HfO2 with an Y3Al metal gate
functional: r2SCAN with HSE06 band edges
remark: a learned potential made the glass; doubtful
p-type Schottky barrier height: 4.583 eV

HfO2 with a largely disordered NiSr metal gate
functional: r2SCAN with HSE06 band edges
remark: a learned potential made the glass; doubtful
p-type Schottky barrier height: 4.625 eV

amorphous Pr0.6Ti0.4O1.03N0.44 on GaN
functional: r2SCAN with hybrid band edges
remark: a learned potential made the glass; 4f levels left out
valence-band offset ΔEv (barrier for holes): -0.253 eV

SiO2 with a CuW metal gate
functional: r2SCAN with HSE06 band edges
remark: a learned potential made the glass; doubtful
p-type Schottky barrier height: 5.154 eV

ZrO2 with a crystalline Ta3NbC4 metal gate
functional: r2SCAN with HSE06 band edges
remark: a learned potential made the glass; doubtful
p-type Schottky barrier height: 3.812 eV

ZrO2 with a CrPd metal gate
functional: r2SCAN with HSE06 band edges
remark: a learned potential made the glass; doubtful
p-type Schottky barrier height: 3.601 eV

Al2O3 with a crystalline Zr3AlN4 metal gate, with 2 O/nm² at the interface
functional: r2SCAN with HSE06 band edges
remark: a learned potential made the glass; doubtful
p-type Schottky barrier height: 4.954 eV

Al0.9Y0.1O0.91N0.39/4H-SiC gate stack
functional: r2SCAN with hybrid band edges
remark: a learned potential made the glass
valence-band offset ΔEv (barrier for holes): 1.543 eV

ZrO2 with a GaIr metal gate
functional: r2SCAN with HSE06 band edges
remark: a learned potential made the glass; doubtful
p-type Schottky barrier height: 3.626 eV

P0.7Y0.3O1.6N0.4/GaN gate stack
functional: r2SCAN with hybrid band edges
remark: a learned potential made the glass
valence-band offset ΔEv (barrier for holes): 0.78 eV

largely disordered PbRh on amorphous HfO2 with 2 O/nm² between them
functional: r2SCAN with HSE06 band edges
remark: a learned potential made the glass; doubtful
p-type Schottky barrier height: 2.909 eV

HfSiO4 with a crystalline W3TiN4 metal gate, with 7 O/nm² at the interface
functional: r2SCAN with HSE06 band edges
remark: a learned potential made the glass; doubtful
p-type Schottky barrier height: 3.001 eV

HfO2 with an AuW metal gate
functional: r2SCAN with HSE06 band edges
remark: a learned potential made the glass; doubtful
p-type Schottky barrier height: 3.377 eV

Hf3Pd on amorphous HfO2
functional: r2SCAN with HSE06 band edges
remark: a learned potential made the glass; doubtful
p-type Schottky barrier height: 4.357 eV

largely disordered ScTa on amorphous HfO2
functional: r2SCAN with HSE06 band edges
remark: a learned potential made the glass; doubtful
p-type Schottky barrier height: 4.435 eV

Ga0.6Ba0.4O1.3/4H-SiC gate stack
functional: r2SCAN with hybrid band edges
remark: a learned potential made the glass
valence-band offset ΔEv (barrier for holes): 2.181 eV